DFT results

When a neutral O vacancy (next to 1 Te) in Rb2TeO4 (I4/mmm) (35-atom cell) is calculated with DFT-PBEsol, the computed width of the largest electronic gap close to EF is 1.885 eV and the computed ε(lowest unoccupied) − ε(highest occupied) is 1.885 eV. We ran r²SCAN+rVV10 on V substituting for Si in stannite Cu2ZnSiTe4 (I-42m) (1 in 4) (remark: doubtful: the moment doesn't fit the electron count, so bands are partly filled on this k-mesh) and found that its computed width of the largest electronic gap close to EF is 0.460 eV and its computed ε(lowest unoccupied) − ε(highest occupied) is 0.000 eV. In the lab, undoped Cu2ZnSiTe4 (tetragonal, I-42m) shows a band gap of 1.47 eV. When FeTi2O5 (Cmcm) is calculated with PBEsol0 (remark: doubtful), the computed width of the largest electronic gap close to EF is 2.403 eV. We ran DFT-r2SCAN on monoclinic Ag2CdSiSe3Te (Cm, no. 8) and found that its computed width of the largest electronic gap close to EF is 0.675 eV and its computed ε(lowest unoccupied) − ε(highest occupied) is 0.675 eV.